Calculated properties

formula, symmetry, case, theory, remark, result
beta-gallium sesquioxide, "C2/m, No. 12", "strontium at the gallium position (SrGa), charge +2, spin 3/2, on the Ga site with 6 O at a mean 2.00 Å, about Cs symmetry, nucleus: Ga with 4 O at 1.83 to 1.92 Å, 4.67 Å from the atom with the most spin, mean of 2 alike", DD-PBE0 on HSE06 geometries, "a lower, rearranged state exists; a state with opposed spins is lower; the ground state is unsure; the isotropic part lacks core polarization", "isotropic hf interaction constant a of ⁶⁹Ga -15.8 MHz; b(⁶⁹Ga) (axial hf term, A∥ = a + 2b) 0.23 MHz"
fluorite calcium difluoride, -, "V_Ca-mediated Ni_Ca diffusion, path: the lowest for long-range travel, charge -2", hybrid DFT (HSE06), a rival form or path lies close; the supercell may bias an open shell's anisotropy; not checked against measurements, "lowest principal value of the migration dipole tensor, P_saddle − ⟨P_ground⟩ with the ground state averaged over its orientations (positive when it dilates the lattice) -1.8 eV; intermediate principal value of the saddle-point elastic dipole tensor relative to the orientation-averaged ground state (positive = expansive) 7.5 eV; largest principal value of the saddle-point elastic dipole tensor relative to the orientationally averaged ground-state dipole tensor (positive for lattice expansion) 14.2 eV"